{"formula": "tetragonal CuMoNi2", "sg": "P4/mmm", "xc": "GGA-PBEsol", "C13 [GPa]": 198.8, "C33 [GPa]": 261.4, "C44 [GPa]": 145.6, "Voigt-Reuss-Hill Poisson ratio ν_VRH": 0.323, "longitudinal sound velocity vl (polycrystalline) [km/s]": 5.934, "transverse sound velocity vt of the polycrystalline aggregate [km/s]": 3.035}
{"formula": "tetragonal AlGe2Ni2Ta", "sg": "I4mm", "xc": "SCAN", "remark": "doubtful: it includes the strain energy of another functional's geometry", "formation energy [eV/atom]": -0.3}
{"formula": "monoclinic ordered GaSe0.5S0.5", "sg": "Pm", "case": "isolated sheet, layer number N = 1", "xc": "rVV10", "ionization potential (IP) [eV]": 6.1}
{"formula": "rhombohedral CoNiSn4", "sg": "R-3m", "case": "(11-20) surface plane, 4.3-Å-thick slab", "xc": "r2SCAN+rVV10", "E_vac − EF [eV]": 4.5}
{"formula": "monoclinic Br6GeMn2", "sg": "C2/m", "case": "isolated sheet, 2 ML", "xc": "vdW-DF-C09", "energy of cleavage [J/m2]": 0.3}
{"formula": "monoclinic CdCl4K2", "sg": "C2/m", "xc": "MACE-MPA-0 (machine-learned potential)", "formation energy [eV/atom]": -1.7}
{"formula": "tetragonal CoMgNNi2", "sg": "P4/mmm", "xc": "PBEsol+DMFT", "largest lasting magnetic moment of any d shell in the paramagnetic regime [μ_B]": 0.842, "maximum short-time (τ = 0) d-shell moment [μ_B]": 1.529, "effective mass enhancement": 2.563}
{"formula": "Al5Ni2Ti", "case": "film, in (100) orientation,, about 8 Å thick, orientation given in the ordered crystal's axes, with silicon in place of the outermost aluminum", "xc": "GGA-PBEsol", "mean nearest-neighbor separation [Å]": 2.453, "thickness between the outermost atoms [Å]": 6.029, "nearest-neighbour separation between a substitutional atom and the host film [Å]": 2.350}
{"formula": "Fe3Ir8", "case": "(100) film, about 8 Å thick ({510} on the underlying cubic axes), with Rh for the outermost Ir", "xc": "HSEsol", "electronic DOS in a window of about ±0.2 eV centered on the Fermi energy [states/eV per atom]": 0.516, "spin polarization near the Fermi level [%]": 0.37, "maximum local spin moment [μ_B]": 3.618}
{"formula": "rhombohedral AlBaPdZn", "sg": "R3m", "case": "neutral Pd-on-Al antisite, 32-atom supercell, elemental reference states", "xc": "r²SCAN", "defect formation energy [eV]": 0.0}
{"formula": "hexagonal Fe2MnNi", "sg": "P-6m2", "xc": "r²SCAN", "remark": "doubtful; without LO-TO splitting", "highest phonon wavenumber at q = 0 (without LO–TO splitting) [1/cm]": 265}
{"formula": "CaSc2MoO6", "sg": "R3", "case": "H substituting for O (4-fold site), 1 in 24", "xc": "HSE", "remark": "doubtful", "calculated width of the largest electronic gap close to EF [eV]": 1.714}
{"formula": "monoclinic O6Pd2SeTe", "sg": "Cm", "xc": "optB88-vdW", "remark": "doubtful", "reciprocal of the direction-averaged inverse hole effective mass [m_e]": 2.258}
{"formula": "Zn8S5Se3", "sg": "R3m", "case": "neutral Se vacancy (site 3 of 3), 48-atom cell, from the pure elements", "xc": "r²SCAN", "defect formation energy [eV]": 3.7}
{"formula": "rock salt silver(I) bromide", "sg": "Fm-3m", "xc": "r²SCAN", "calculated E_gap [eV]": 1.2, "experiment": "band gap = 2.8 eV (probably from optical gap)"}
{"formula": "orthorhombic Ag5Au6Ge", "sg": "Immm", "case": "(001) surface plane, 18.3-Å-thick slab", "xc": "HSE", "calculated E_gap [eV]": 0.0}
{"formula": "tetragonal Ca3Cu4Sc", "sg": "P4/mmm", "xc": "GGA-PBEsol", "volume [A^3/atom]": 20}
{"formula": "trigonal Mo3Se6TaTe2", "sg": "P3m1", "case": "Sc atom occupying a Mo lattice site (site 2 of 3), substitution level 1/9", "xc": "r2SCAN+rVV10", "cell parameter a [Å]": 3.443, "cell parameter along the c axis [Å]": 26.36, "mean distance between the dopant and its 6 nearest neighbours [Å]": 2.678, "change in cell volume per atom [%]": 1.638}
{"formula": "orthorhombic Al2Ca3Ir6Nb3Zn", "sg": "F222", "xc": "r2SCAN-L", "electronic DOS in a window of about ±0.4 eV centered on the Fermi energy [states/eV per atom]": 0.676}
{"formula": "tetragonal LaMg6Sc", "sg": "P4/mmm", "case": "Nb atom occupying a Sc lattice site, substitution level 1/4", "xc": "r²SCAN", "electronic DOS in a window of about ±0.4 eV centered on the Fermi energy [states/eV per atom]": 0.533}
{"formula": "tetragonal Fe3LaTa2", "sg": "P4/mmm", "case": "(110) surface plane, 8.6-Å-thick slab", "xc": "HISS", "remark": "doubtful: it includes the strain energy of another functional's geometry", "surface energy per unit area [J/m2]": -0.3}
{"formula": "orthorhombic PbSSe2Sn2", "sg": "Fmmm", "xc": "MACE-MPA-0 (machine-learned potential)", "volume [A^3/atom]": 28}
{"formula": "monoclinic MoNb2Se6", "sg": "C2/m", "xc": "r²SCAN", "calculated E_gap [eV]": 0.0}
{"formula": "hexagonal AgScSn", "sg": "P63mc", "case": "(10-10) surface plane, 11.8-Å-thick slab", "xc": "GGA-PBEsol", "electronic DOS in a window of about ±0.2 eV centered on the Fermi energy [states/eV per atom]": 0.625}